Simulation summary

Within r²SCAN+rVV10, the band of the Hf-N stretch of N bonded to two C and Hf (mixed with the torsion of CH3 bonded to C; the 3rd highest in wavenumber of 3 such; 2 modes per cell) at the reacting site after the step O-H* + Hf(NEtMe)4 → O-Hf(NEtMe)3* + HNEtMe on α-cristobalite SiO2(101) with 4.9 single silanols per nm² (1.6 nm² cell) (remark: such values missed their lab check in r2SCAN+rVV10; the product may have lower forms; less sure, as it couples to atoms that were held) is found to have an intensity-weighted mean harmonic frequency of 306 cm-1 and a harmonic frequency with H replaced by D of 269 cm-1. H_{i}–Au_{Si} in Si (charge +1, C1 symmetry, local vibrational mode: the highest of 2, mainly a stretch of Au-H) was studied in PBEsol at r²SCAN's lattice, where its harmonic frequency calculated in the 64-atom host supercell with one k-point equals 1498 cm-1.